tungsten difluoride dioxide (space group Pmc2₁, #26) was studied in r2SCAN+rVV10 and r2SCAN, where its centre of the most intense infrared absorption band equals 806 1/cm, its integrated molar absorption coefficient of the strongest IR band equals 1691 km/mol, its total infrared absorption intensity equals 4704 km/mol and its highest polar longitudinal optical phonon frequency equals 1044 1/cm.
ZnCoF6 (space group R-3) was studied in r2SCAN+U and HSE06, where its centre of the most intense infrared absorption band equals 615 1/cm, its integrated molar absorption coefficient of the strongest IR band equals 1152 km/mol, its total infrared absorption intensity equals 2347 km/mol and its highest polar longitudinal optical phonon frequency equals 702 1/cm.
scotlandite (lead sulfite) was studied in DFT (r2SCAN), where its centre of the most intense infrared absorption band equals 901 1/cm, its integrated molar absorption coefficient of the strongest IR band equals 1130 km/mol, its total infrared absorption intensity equals 3491 km/mol and its highest polar longitudinal optical phonon frequency equals 1004 1/cm.
Within DFT (r2SCAN), lithium hexatitanate (space group C2/m, #12) is found to have a centre of the most intense infrared absorption band of 429 1/cm, an integrated molar absorption coefficient of the strongest IR band of 8628 km/mol, a total infrared absorption intensity of 37375 km/mol and a highest polar longitudinal optical phonon frequency of 970 1/cm.
Within r2SCAN+rVV10 and r2SCAN, MgZnTe₂ (space group Cm, #8) is found to have a centre of the most intense infrared absorption band of 249 1/cm, an integrated molar absorption coefficient of the strongest IR band of 143 km/mol, a total infrared absorption intensity of 809 km/mol and a highest polar longitudinal optical phonon frequency of 301 1/cm.
Within DFT (r2SCAN), lithium arsenide (space group P6₃/mmc, #194) is found to have a centre of the most intense infrared absorption band of 239 1/cm, an integrated molar absorption coefficient of the strongest IR band of 639 km/mol, a total infrared absorption intensity of 1214 km/mol and a highest polar longitudinal optical phonon frequency of 453 1/cm.
rhodium tetrafluoride (space group Fdd2, #43) was studied in PBEsol+U, where its centre of the most intense infrared absorption band equals 503 1/cm, its integrated molar absorption coefficient of the strongest IR band equals 378 km/mol, its total infrared absorption intensity equals 1198 km/mol and its highest polar longitudinal optical phonon frequency equals 703 1/cm.
Within r2SCAN+rVV10 and r2SCAN, GaAlSb2 (space group P-4m2) is found to have a centre of the most intense infrared absorption band of 314 1/cm, an integrated molar absorption coefficient of the strongest IR band of 281 km/mol, a total infrared absorption intensity of 608 km/mol and a highest polar longitudinal optical phonon frequency of 340 1/cm.
PtScTaO6 (space group P42nm) was studied in DFT (r2SCAN), where its centre of the most intense infrared absorption band equals 560 1/cm, its integrated molar absorption coefficient of the strongest IR band equals 2670 km/mol, its total infrared absorption intensity equals 11133 km/mol and its highest polar longitudinal optical phonon frequency equals 815 1/cm.
Within r2SCAN+rVV10 and r2SCAN, Tl₂CdSnTe₄ (space group I-42m, #121) is found to have a centre of the most intense infrared absorption band of 133 1/cm, an integrated molar absorption coefficient of the strongest IR band of 380 km/mol, a total infrared absorption intensity of 1172 km/mol and a highest polar longitudinal optical phonon frequency of 194 1/cm.
Within r2SCAN+rVV10 and r2SCAN, Cd₂TeS (space group P-4m2, #115) is found to have a centre of the most intense infrared absorption band of 239 1/cm, an integrated molar absorption coefficient of the strongest IR band of 460 km/mol, a total infrared absorption intensity of 935 km/mol and a highest polar longitudinal optical phonon frequency of 272 1/cm.
SrNiF4 (space group Cmc21) was studied in r2SCAN+U and HSE06, where its centre of the most intense infrared absorption band equals 252 1/cm, its integrated molar absorption coefficient of the strongest IR band equals 219 km/mol, its total infrared absorption intensity equals 1270 km/mol and its highest polar longitudinal optical phonon frequency equals 535 1/cm.
Within DFT (r2SCAN), TlBSe₃ (space group Cc, #9) is found to have a centre of the most intense infrared absorption band of 565 1/cm, an integrated molar absorption coefficient of the strongest IR band of 353 km/mol, a total infrared absorption intensity of 707 km/mol and a highest polar longitudinal optical phonon frequency of 660 1/cm.
Within r2SCAN+U and HSE06, MnSiF6 (space group R-3) is found to have a centre of the most intense infrared absorption band of 698 1/cm, an integrated molar absorption coefficient of the strongest IR band of 1354 km/mol, a total infrared absorption intensity of 2876 km/mol and a highest polar longitudinal optical phonon frequency of 846 1/cm.
Within r2SCAN+U and PBEsol+U, V4O9 (space group C2/m) is found to have a centre of the most intense infrared absorption band of 707 1/cm, an integrated molar absorption coefficient of the strongest IR band of 2527 km/mol, a total infrared absorption intensity of 14452 km/mol and a highest polar longitudinal optical phonon frequency of 1064 1/cm.
Cs₂NiP₂S₆ (space group P2₁/c, #14) was studied in r2SCAN+rVV10 and HSE06, where its centre of the most intense infrared absorption band equals 612 1/cm, its integrated molar absorption coefficient of the strongest IR band equals 1196 km/mol, its total infrared absorption intensity equals 2650 km/mol and its highest polar longitudinal optical phonon frequency equals 653 1/cm.
Sr₃Co(CN)₃ (space group P6₃/m, #176) was studied in DFT (r2SCAN), where its centre of the most intense infrared absorption band equals 1702 1/cm, its integrated molar absorption coefficient of the strongest IR band equals 8574 km/mol, its total infrared absorption intensity equals 11432 km/mol and its highest polar longitudinal optical phonon frequency equals 1764 1/cm.
monazite-type CaSO4 (space group P21/c) was studied in DFT (r2SCAN), where its centre of the most intense infrared absorption band equals 1123 1/cm, its integrated molar absorption coefficient of the strongest IR band equals 786 km/mol, its total infrared absorption intensity equals 3637 km/mol and its highest polar longitudinal optical phonon frequency equals 1254 1/cm.
La₃O₃S (space group R-3, #148) was studied in DFT (r2SCAN), where its centre of the most intense infrared absorption band equals 290 1/cm, its integrated molar absorption coefficient of the strongest IR band equals 1816 km/mol, its total infrared absorption intensity equals 6937 km/mol and its highest polar longitudinal optical phonon frequency equals 494 1/cm.
SrBiO₂Br (space group Cmcm, #63) was studied in DFT (r2SCAN), where its centre of the most intense infrared absorption band equals 310 1/cm, its integrated molar absorption coefficient of the strongest IR band equals 1348 km/mol, its total infrared absorption intensity equals 2804 km/mol and its highest polar longitudinal optical phonon frequency equals 583 1/cm.
Within r2SCAN+U and HSE06, ZnV₂O₄ (space group Cm, #8) is found to have a centre of the most intense infrared absorption band of 439 1/cm, an integrated molar absorption coefficient of the strongest IR band of 772 km/mol, a total infrared absorption intensity of 5895 km/mol and a highest polar longitudinal optical phonon frequency of 731 1/cm.
Within DFT (r2SCAN), germanium dioxide (space group Cc, #9) is found to have a centre of the most intense infrared absorption band of 840 1/cm, an integrated molar absorption coefficient of the strongest IR band of 391 km/mol, a total infrared absorption intensity of 1808 km/mol and a highest polar longitudinal optical phonon frequency of 1017 1/cm.
CsC₄O₃N₂H₄I (space group P-1, #2) was studied in DFT (r2SCAN), where its centre of the most intense infrared absorption band equals 3189 1/cm, its integrated molar absorption coefficient of the strongest IR band equals 3163 km/mol, its total infrared absorption intensity equals 9529 km/mol and its highest polar longitudinal optical phonon frequency equals 3235 1/cm.
Within DFT (r2SCAN), bismuth magnesium titanate (space group R3, #146) is found to have a centre of the most intense infrared absorption band of 327 1/cm, an integrated molar absorption coefficient of the strongest IR band of 2581 km/mol, a total infrared absorption intensity of 11817 km/mol and a highest polar longitudinal optical phonon frequency of 711 1/cm.